Ni4GeSi (space group P-6m2, No. 187), fixed Pt4GeSi cell by DFT (PBEsol) => density of states within about 0.2 eV of the Fermi energy 0.786 states/eV per atom
NiB (space group Cmcm) by DFT (PBEsol) => density of states within about 0.2 eV of the Fermi energy 0.282 states/eV per atom, ⟨vF⟩ 4.810 10⁵ m/s
Nb5Se4 (space group I4/m, No. 87) by GFN1-xTB (tight binding) => density of states within about 0.2 eV of the Fermi energy 1.234 states/eV per atom
Au2HgSnTe4 (space group I-42m, No. 121), at 1 gigapascals by DFT (PBEsol) => density of states within about 0.2 eV of the Fermi energy 0.143 states/eV per atom
TaS2, two-dimensional (2D) nanosheet by DFT (PBEsol) => density of states within about 0.2 eV of the Fermi energy 0.735 states/eV per atom, average in-plane Young's modulus Y2D 107.1 N/m
HfTiMoN3 (space group P3m1) by DFT (PBEsol) => density of states within about 0.2 eV of the Fermi energy 0.526 states/eV per atom
SnGe2Si5 (space group P3m1, No. 156), under biaxial strain of -0.8% in the (0001) plane by r2SCAN meta-GGA => density of states within about 0.2 eV of the Fermi energy 0.105 states/eV per atom, strain energy Es 1.811 meV atom⁻¹, mean in-plane stress σ∥ (positive = tensile) -1.531 GPa
PtHg2GaPb2 (space group R-3m), +3% shear strain between [0001] and [11-20] by DFT (PBE) => density of states within about 0.2 eV of the Fermi energy 0.380 states/eV per atom, strain energy Es 0.969 meV atom⁻¹, τ 0.404 GPa
VW (space group Cmmm) by MS2 => density of states within about 0.2 eV of the Fermi energy 0.914 states/eV per atom, ⟨vF⟩ 4.864 10⁵ m/s
TiSi (space group Cmmm, No. 65) by DFT (PBE) => density of states within about 0.2 eV of the Fermi energy 0.598 states/eV per atom
WMo (space group Cmmm, No. 65), +2% biaxial strain parallel to (001), zero out-of-plane strain by DFT-LDA (remark: doubtful: the k-mesh, or the interpolation on it, may be too coarse) => density of states within about 0.2 eV of the Fermi energy 0.557 states/eV per atom
TiTaNb2N4 (space group P3m1), -1.5% biaxial strain in the (0001) plane by r2SCAN meta-GGA => density of states within about 0.2 eV of the Fermi energy 0.241 states/eV per atom, strain energy Es 11.14 meV atom⁻¹, mean in-plane stress σ∥ (positive = tensile) -11.94 GPa